DFT (r2SCAN) run on Sr5Pb3F [Fmmm], neutral Pb vacancy (9-fold site), 36-atom cell finished: density of states within about 0.4 eV of the Fermi level = 0.511 states/eV per atom
DFT (r2SCAN) run on PtSbTe [P213], Cu-for-Pt substitution, 1 out of 8 finished: density of states within about 0.4 eV of the Fermi level = 0.382 states/eV per atom
DFT-PBEsol run on Ba2Cu6P3 [P-62m] finished: density of states within about 0.4 eV of the Fermi level = 0.267 states/eV per atom
hybrid DFT (HSE06) run on UOs2Si2 [C2/m] finished: density of states within about 0.4 eV of the Fermi level = 0.335 states/eV per atom, largest spin moment on one atom = 1.918 μB
MGGAC run on GaPt3Sc4 [R-3m] finished: density of states within about 0.4 eV of the Fermi level = 0.564 states/eV per atom
DFT (r2SCAN) run on Cu2IrSc4Zn [R-3m], neutral missing Zn atom, 32 atoms/cell finished: density of states within about 0.4 eV of the Fermi level = 0.654 states/eV per atom
MS-PBEl run on RhSi2 [C2/m], Au-for-Rh substitution (site 2 of 2), 1 out of 12 finished: density of states within about 0.4 eV of the Fermi level = 0.225 states/eV per atom
r2SCAN-L run on Y3PSb2 [Fmmm] finished: density of states within about 0.4 eV of the Fermi level = 0.113 states/eV per atom
DFT (LDA) run on Bi5Ca8S [I-4] finished: density of states within about 0.4 eV of the Fermi level = 0.389 states/eV per atom
hybrid DFT (HSE06) run on ZrGa2-type Al2Ti, Pb-for-Al substitution (site 3 of 3), 1 out of 24 finished: density of states within about 0.4 eV of the Fermi level = 0.304 states/eV per atom
hybrid DFT (HSE06) run on PtV7 [Im-3m], Al-for-Pt substitution, 1 out of 4 finished: density of states within about 0.4 eV of the Fermi level = 0.835 states/eV per atom
DFT (r2SCAN) run on AlPt2 [Fm-3m], Pd-for-Pt substitution, 1 out of 16 finished: density of states within about 0.4 eV of the Fermi level = 0.278 states/eV per atom
DFT (r2SCAN) run on GaGe5Mn6Zr [P-6m2] finished: density of states within about 0.4 eV of the Fermi level = 0.440 states/eV per atom, spin polarisation near the Fermi level = -15.43 %, largest spin moment on one atom = 2.495 μB
BEEF-vdW run on ScNbSi [P4/nmm] (remark: doubtful: the average over energy may be far from the value at the Fermi level itself, and can even change the other way) finished: density of states within about 0.4 eV of the Fermi level = 0.797 states/eV per atom
optB88-vdW run on Mn5Si3-type Si3Zr5, Au-for-Zr substitution (8-fold site), 1 out of 20 finished: density of states within about 0.4 eV of the Fermi level = 0.581 states/eV per atom
vdW-DF-cx run on AuCuIn6La2 [Amm2] finished: density of states within about 0.4 eV of the Fermi level = 0.352 states/eV per atom
MS0 run on Co2Rh3Ru2Ti [Pmm2] finished: density of states within about 0.4 eV of the Fermi level = 0.906 states/eV per atom, spin polarisation near the Fermi level = -2.20 %, largest spin moment on one atom = 1.873 μB
DFT (r2SCAN) run on BC3Hf4 [Pm-3m], neutral missing Hf atom (next to 6 C), 32 atoms/cell finished: density of states within about 0.4 eV of the Fermi level = 0.345 states/eV per atom
HISS run on CuSe7Y8 [I4/mmm], Te-for-Se substitution (site 2 of 2), 1 out of 14 finished: density of states within about 0.4 eV of the Fermi level = 0.366 states/eV per atom
r2SCAN+SOC run on Y4AlCl5 [P-1] finished: density of states within about 0.4 eV of the Fermi level = 0.356 states/eV per atom
hybrid DFT (HSE06) run on CaMg6Y [P4/mmm], neutral Y on the Mg site (site 2 of 2), 32 atoms/cell finished: density of states within about 0.4 eV of the Fermi level = 0.561 states/eV per atom
rMS-RPBEl run on Sn3Sr2Zn6 [P31m] finished: density of states within about 0.4 eV of the Fermi level = 0.239 states/eV per atom
optB88-vdW run on 4Ha-tantalum(IV) selenide, Br-for-Se substitution (site 1 of 4), 1 out of 24 finished: density of states within about 0.4 eV of the Fermi level = 0.644 states/eV per atom
hybrid DFT (HSE06) run on AsSb3Sc4 [Cmmm], Bi-for-As substitution, 1 out of 4 finished: density of states within about 0.4 eV of the Fermi level = 0.126 states/eV per atom